[RPBE] SrYIn (space group No. 194), (10-12) slab: adsorption energy of N by RPBE = -2.39 eV
[DFT (r2SCAN)] Sc8Ni2Ru (space group C2/m), (010) surface, no spin: surface energy = 1.46 J/m²
[r2SCAN+rVV10] VAs (space group No. 194), (010) slab: work function = 5.09 eV
[DFT (r2SCAN)] BiNbO4 (space group P-1), (10-1) surface: surface energy = 0.68 J/m²
[r2SCAN+rVV10] Sb2Se2S (space group No. 62), (101) slab: surface energy = 0.25 J/m²
[r2SCAN+rVV10] CaCeGe2 (space group No. 63): energy of formation = -0.80 eV per atom
[r2SCAN+rVV10, against HSE06's band edges] orthorhombic Bi2Se3 (space group No. 62), Pb substituting for Bi: defect's donor level, below the conduction-band bottom = 1.12 eV, defect's acceptor level, above the valence-band top = 0.41 eV, defect's deepest level, from the nearer band edge = 0.41 eV
[DFT (r2SCAN)] Cu8Hg3Ge4OsTe8S8 (space group No. 44): energy of formation = -0.16 eV per atom